Computed values

Mg2CdZnO4 (space group P3m1) / GGA-PBEsol / bulk modulus: 118 GPa
In3Ga2P5 (indium gallium phosphide) (space group I-4m2, No. 119) / PET-OMAD-S (machine-learned potential) / bulk modulus: 70 GPa
Tl2ZnICl3 (space group P21) / AM05 / bulk modulus: 14 GPa
As2In5Sb3 (space group R3m, No. 160) / GGA-PBEsol / bulk modulus: 47 GPa
AsGaIn3Sb3 (space group Aem2, No. 39) / PET-OMat-S+D3(BJ) (machine-learned potential) / bulk modulus: 46 GPa
lanthanum tantalate (LaTaO4) (space group Cmc2_1, No. 36) / GGA-PBEsol / bulk modulus: 133 GPa
intermetallic Ag2Cu2Al (space group R3m, No. 160) / MACE-MPA-0 (machine-learned potential) / bulk modulus: 96 GPa
As2In3Sb (space group Cm, No. 8) / GGA-PBE / bulk modulus: 43 GPa
Mn2ZnS3 (manganese zinc sulfide) (space group Immm, No. 71) / PET-OMat-S (machine-learned potential) (remark: not the ground state) / bulk modulus: 61 GPa
Al3InP4 (aluminum indium phosphide) (space group P-43m, No. 215) / GFN1-xTB (tight binding) / bulk modulus: 69 GPa
CdZn5Se5Te (space group Cm) / PET-OMat-S+D3(BJ) (machine-learned potential) / bulk modulus: 57 GPa
LiNbS3 (lithium niobium sulfide) (space group R-3, No. 148) / SevenNet-l3i5 (machine-learned potential) / bulk modulus: 36 GPa
Li2TaNbO6 (lithium tantalum niobium oxide) (space group R-3, No. 148) / MACE-MPA-0 (machine-learned potential) / bulk modulus: 141 GPa
MgSn3Se4 (magnesium tin selenide) (space group Pm-3m, No. 221) / GGA-PBE / bulk modulus: 50 GPa
Al5InAs5P (space group Cm) / GFN1-xTB (tight binding) / bulk modulus: 65 GPa
Ag8CdLi4Mg2Zn (space group P2/m, No. 10) / SevenNet-0 (machine-learned potential) / bulk modulus: 56 GPa